Computed values

Formula & Symmetry & Method & Computed maximum gap around the Fermi energy [eV] & Computed ε(lowest unoccupied) − ε(highest occupied) [eV] \\
\hline
BiRhF$_6$ & R$\bar{3}$ & r2SCAN+D3(BJ) & 2.051 & 2.051 \\